InB₄Sb₅ (Imm2, No. 44) by PET-OMat-S (machine-learned potential) => Debye temperature ΘD from the average sound velocity 347.4 K